Compound  Symmetry  System  Theory  Remark  Result
pristine Mo(110)  -  reaction InMe3 → InMe2* + Me* (InMe3 = trimethylindium) at a full inhibitor layer of aniline (bound by aniline → C6H6N* + ½ H2; 2.6 per nm²), 1.54 nm² cell, gas at 10 Pa  transition-state theory on r2SCAN+rVV10  not checked against measurements; an unconfirmed saddle; with estimated vibrations  log10 of the first-order pre-exponential factor for reaction of the adsorbed species in s⁻¹ at 250 °C 10.8; log10 of the surface reaction rate constant relative to the adsorbed state, k in s⁻¹, T = 250 °C -6.4
second intermediate in the aqueous oxidation of the Si-Ge bond of SiH2(OH)-GeH3 (a cluster model of SiGe) by peracetic acid  -  3 further explicit waters, etchant at 1 mol/L, multistep oxidation; at this point: adduct  B3LYP-D4/C-PCM  -  length of the Si–Ge bond to the leaving group 2.393 angstrom
gas-phase dissociation MoO(Me-amd)⁻ → Mo(Me-amd) + O⁻  -  Me-amd: N,N'-dimethylacetamidinato  ωB97M-V//ωB97X-D3(BJ)  not checked against measurements; a ground state's spin is unsure  E_diss at 0 K 5.93 eV
Pca2₁ HfO2 with 3.12% Be on cation sites, compensated by vacancies on 1.56% of O sites  -  (001) film at +2% biaxial strain, one quasi-random Hf31BeO63 cell  PBEsol  not checked against measurements  unit-cell dimension a 5.334 angstrom; cell parameter b 5.133 angstrom; lattice parameter c 4.974 angstrom
wurtzite GaN doped with Zn on 12.5% of cation sites and charge-compensated by vacancies on 4.17% of the N sites  -  stress-free, one quasi-random Ga42Zn6N46 cell  r2SCAN+rVV10  -  mean Born effective charge of gallium at right angles to the c axis 2.61 e; mean Z*zz of Ga (z ∥ c) 2.72 e; mean Born effective charge of zinc at right angles to the c axis 1.65 e; mean Z*zz of Zn (z ∥ c) 1.84 e; mean Born effective charge of nitrogen at right angles to the c axis -2.60 e; mean Z*zz of N (z ∥ c) -2.73 e
CH3CCHCCH2 surface species on a NiSi2(111) slab with silicon termination  -  -  optB88-vdW//rev-vdW-DF2  the same calculation in rev-vdW-DF2 missed its lab check  ΔE_form (ref. CH4(g) and H2(g)) 4.54 eV
cubic Cu  Fm-3m, cubic  selenium replacing copper at the intrinsic stacking fault on the (111) plane  PBEsol on r2SCAN geometries  not checked against measurements  E_seg at the site nearest the fault plane, negative for binding -0.151 eV
Ru(0001) with 4.0 F per nm² on its terrace  -  etch step *RuO3 + *F → RuO3F(g) (the Ru is an adatom, and takes F from the terrace), 1.01 nm² cell  rev-vdW-DF2//r2SCAN+rVV10  not checked against measurements; a higher saddle may lie on the way; a lower path may exist; other bonds change too; the open-shell product is less sure; the path was followed in a higher electronic state  maximum energy climb along the path through desorption, from any state to a later one 5.36 eV
a single In adatom on bare tetragonal W2N(001), of the β-Mo2N type  -  unreacted with the surface  r2SCAN+rVV10  this method missed its lab check; the slab's magnetism may be an artefact; the surface is metastable, as it has a lower form  adatom binding energy Eb, free-atom reference (positive = bound) 3.51 eV
amorphous Ga2O3  -  O atom (bonded to 3 Ga; 3.95 Å from the defect) at interstitial H (charge +1; as a hydroxyl; nearest metals Ga at 2.5 Å, Ga at 2.6 Å, Ga at 2.6 Å, Ga at 3.2 Å and Ga at 3.3 Å)  r²SCAN  not checked against measurements; a learned potential made the glass; without the cell's charged background, about 0.2 eV higher per unit of positive charge; with the core hole its sign may differ  O 1s BE shift (initial state only) vs. mean O BE of the defect-free film -0.01 eV; O 1s binding energy shift in the initial-state approximation, relative to the same atom without the defect 0.19 eV
an O vacancy with 2 N in place of 2 O beside it near the interface of amorphous SiO2 on amorphous InGaZnO4 (model 2)  -  0.5 Å into the amorphous InGaZnO4 from interface 2  HISS  one site in one model; a metastable level in HSE06; the defect moves or rebonds away from this site; includes a wider rearrangement of the stack; an unsure charge correction; the same calculation in HSE06 missed its lab check  thermodynamic charge-state transition energy (+3/+2) measured from the valence band top of amorphous InGaZnO4 1.63 eV
H-precovered Si0.5Ge0.5(001)-(2×1), reaction site excepted, under −2.0% epitaxial strain to match Si  -  reaction SiH2Cl2(g) → SiH2Cl* + Cl* (dissociative adsorption; SiH2Cl goes to the Ge atom and Cl to the Si atom) at the two atoms of one dimer (bare Si and bare Ge), 2.36 nm² cell  transition-state theory on rev-vdW-DF2//r2SCAN+rVV10  r2SCAN+rVV10 missed its lab check on barriers; a barrierless path may exist; one random arrangement of the alloy  lg(k/s⁻¹), adsorbed state → TS, at 800 °C 10.5; lg(k/s⁻¹), adsorbed state → TS, at 1000 °C 10.7
one Sn atom on free-standing monolayer 1T-PtSe2 with one Pt vacancy  -  -  HSE06+rVV10 on r2SCAN+rVV10 geometries  the same calculation in r2SCAN+rVV10 missed its lab check; the atom pulls one of the sheet's from its place; a much deeper state that heals the lattice may be missing; a lower state that displaces an atom of the sheet isn't counted  adsorption energy at the most stable site, relative to the isolated atom (positive = bound) 4.09 eV; energy change from an adatom on the pristine sheet to the most stable site -2.49 eV
gaseous Al(N(CH3)2)Cl2  -  -  ωB97X-D3(BJ)  -  dipole moment μ 2.37 D
gas-phase reaction AlMeCl2(SMe2) → AlMeCl2 + Me2S  -  -  CCSD(T)//PBE0-D3(BJ)  -  bond dissociation enthalpy (BDE) at 298 K 100.8 kJ/mol
Ta(CH3O)2(NH)* isomerization to Ta(CH3OH)(CH3O)N* on ε-TaN(10-11) (N termination)  -  -  RPBE//rev-vdW-DF2  this method puts whole depositions too far uphill  ΔE_rxn (species adsorbed separately) 1.47 eV
interstitial H in a non-crystalline In-Ga-Zn mixed oxide (In:Ga:Zn = 3:1:1 by moles of metal)  -  mean over sites  DD-PBE0 + transition-state theory with r2SCAN prefactors  a learned potential made the glass; not checked against measurements; only 6 of 32 sites gave a value; a larger cell would probably lower r2SCAN's barrier at most sites  base-10 logarithm of the transition-state-theory rate (per second) for metal-bound H to hydroxyl conversion over the lowest barrier, q = -1, 100 °C 3.7; base-10 logarithm of the transition-state-theory rate (per second) for metal-bound H to hydroxyl conversion over the lowest barrier, q = -1, 250 °C 6.4; base-10 logarithm of the transition-state-theory rate (per second) for metal-bound H to hydroxyl conversion over the lowest barrier, q = -1, 400 °C 8.0
Al(CH3CH(CH2)CH3)2(CH2CHCH2) adsorbed on Al/Rh-terminated RhAl(110)  -  -  rev-vdW-DF2  a bond is so stretched that an adsorbate may be little more than its pieces  ΔZPE of adsorption 0 eV; Bader charge on the adsorbate (net) 0.23 e; Δφ on adsorption at 1.77 nm² per adsorbate -0.35 eV; top harmonic vibrational frequency of the adsorbed species 3098 cm⁻¹
one In atom on free-standing monolayer 1T-HfS2 with one S vacancy in the upper face  -  -  HSE06+rVV10 on r2SCAN+rVV10 geometries  not checked against measurements  activation energy for passing through the sheet from above, starting from the landing site 3.95 eV; ΔE‡ for upward passage through the sheet, relative to the landing site on the lower face 3.35 eV
orthorhombic ZrO2  Pca21, orthorhombic  magnesium substituting for zirconium, with the pure elements as reservoirs  HSE06  a hybrid suits this metal reservoir poorly; not checked against measurements  ΔHf (EF = E_VBM + Eg/2) 4.38 eV; lowest-formation-energy charge state at midgap -2 e; charge-state 0 formation energy (EF at the VB maximum) 7.08 eV; charge-state -2 formation energy (EF at the VB maximum) 9.90 eV
dissociation step *Ir(CH2CHCH2)(CO) → *Ir(CH2CHCH2) + *CO on the (111) facet of Ir  -  -  r2SCAN+rVV10//rev-vdW-DF2  this method puts whole depositions too far uphill  ΔE_rxn (species adsorbed separately) -0.19 eV
CH3CH2OH(ads) → CH2CH2OH(ads) + H(ads) on Rh(111) at a Cl precoverage of 6.0 nm⁻²  -  1.01 nm² cell  harmonic transition-state theory on r2SCAN+rVV10//rev-vdW-DF2  the same calculation in rev-vdW-DF2 missed its lab check on clean surfaces' barriers; any barrier to entering the layer is left out; the slab's lower magnetic state isn't used  log10(sr) at 300 °C, with sr the reactive sticking coefficient without blocking by the layer -2.5
monoclinic HfO2(010) between TiN(001) electrodes with 3.7 more O per nm²  -  O atom (bonded to 1 Ti at 1.77 Å and 1 Hf at 1.93 Å with an angle of 145°; 2.9 Å from the defect's centre; 1.8 Å into the monoclinic HfO2(010) from the electrode's outer plane) at Al on Hf's site (3.3 Å into the monoclinic HfO2(010) from the electrode's outer plane) in a stack  r2SCAN ΔSCF  atoms' shifts narrowly missed their lab check; one small model of the interface; the oxide's binding energies are probably too high  oxygen 1s photoelectron binding energy Eb below the Fermi level, calibrated to one experimental reference line 529.70 eV
pristine W(110)  -  reaction HfCp(NMe2)3 → C11H22HfN3* + H* (by C-H scission; HfCp(NMe2)3 = (cyclopentadienyl)tris(dimethylamido)hafnium) at a full inhibitor layer of benzaldehyde (bound by benzaldehyde → C7H5O* + ½ H2; 2.0 per nm²), less one molecule per cell,, 1.48 nm² cell  r2SCAN+rVV10  an unconfirmed saddle  Bader charge on the reacting W atom in the transition state 0.38 e; Bader charge on the reacting C atom in the transition state -0.56 e; Bader charge on the reacting H atom in the transition state -0.15 e
amorphous In-Ga-Zn oxide (In:Ga:Zn = 1:3:2)  -  O atom (bonded to 1 In, 1 Ga and 2 Zn; 3.06 Å from the defect) at interstitial H (charge -1; as H on metal; nearest metals Zn at 1.6 Å, Ga at 1.8 Å, Zn at 2.8 Å, Zn at 2.9 Å and Ga at 2.9 Å)  LAK on r2SCAN geometries  such values missed their lab check; a learned potential made the glass; usually not the lowest form at this charge  C_Q(¹⁷O) -1.55 MHz
a-InGaZnO (In:Ga:Zn = 2:1:2) with one O atom replaced by F  -  mean over sites  HISS  a learned potential made the glass; not checked against measurements; the sites that gave a value needn't be typical  reaction energy Er for occupying the vacant O site from ½F2 (charge state going from 0 to +1, electron chemical potential at the CBM, negative if downhill) -4.56 eV
aqueous cleavage of the Ti-N bond of Ti(NH2)3-NHTi(NH2)3 (a cluster model of a nitrogen-rich nitride of Ti) by H3PO4  -  3 further explicit waters, etchant at 1 mol/L, a path on which the metal first binds the new group  PBE0-D3(BJ)/SMD//B3LYP-D4  this method missed its lab check; rough, as its top isn't a saddle; the metal has fewer neighbors than in many solids, so may react far more easily than its film; the metal may hold too few waters; ωB97M-V's barriers on metals are below measured ones; forms with a further bridge, which can be much lower, were left out  ΔG‡ at 25 °C (maximum rise in G from the reactants or any prior minimum) 50.7 kJ/mol; log10 of the per-bond transition state theory rate in s⁻¹ at 25 °C in 1 M etchant 3.9
the aqueous cleavage of the Si-H bond of SiH(SiH3)2-H (a cluster model of silicon) by HF with H3O⁺  -  3 further explicit waters, etchant at 1 mol/L, its parts already together, direct path with no adduct  B3LYP-D4/C-PCM  this method missed its lab check  rise in G at 25 °C evaluated between the same two points as the ωB97M-V barrier 114.8 kJ/mol
Se site substituted by O2 in free-standing 2D 1T-SnSe2  -  -  r2SCAN+rVV10  the same atoms are lower as another defect; one charge is never the lowest in HSE06 (negative U); such values missed their lab check  ε(2+/+) − Ev -0.07 eV; Ec − ε(2+/+) 1.17 eV; charge-state transition energy E(+2/+1) on the absolute vacuum scale -6.41 eV
aqueous half-reaction [CoF(H2O)5]²⁺ + e⁻ ⇌ [CoF(H2O)5]⁺  -  -  ωB97M-V/SMD//B3LYP-D4 with no outer waters and a literature proton hydration energy  this method missed its lab check; the method's mean absolute error on like measurements is 0.49 V  standard potential E° vs. SHE 2.37 V
Ti2Ni2In  P42/mnm  r2SCAN structure  LAK  -  Sharvin conductance per unit area through the (001) plane 0.674 ×10¹⁵ S/m²; Sharvin conductance per unit area through the (100) plane 0.320 ×10¹⁵ S/m²; Sharvin conductance per unit area through the (110) plane 0.295 ×10¹⁵ S/m²; Sharvin conductance per unit area through the (101) plane 0.564 ×10¹⁵ S/m²; Sharvin conductance per unit area through the (111) plane 0.504 ×10¹⁵ S/m²
solid Ru(C5Me5)2  -  molecular crystal, space group Cmce, 2 formula units per primitive cell, hypothetical packing copied from the Fe analogue  PBE0-D4//rev-vdW-DF2  the same calculation in rev-vdW-DF2 missed its lab check on differences between like compounds; melting and decomposition are ignored; this method overstates metal-organics' vapor pressures, on average over tenfold  log10 of the vapor pressure in Pa at 25 °C 1.1; log10 of the vapor pressure in Pa at 75 °C 3.2; log10 of the vapor pressure in Pa at 125 °C 4.8; log10 of the vapor pressure in Pa at 175 °C 6.0; T_subl at p_sat = 1 Torr 320 K